First-principles data

1. C13H13BrO3 [Cc]: DFT-HSE06 calculated band gap 5.0 eV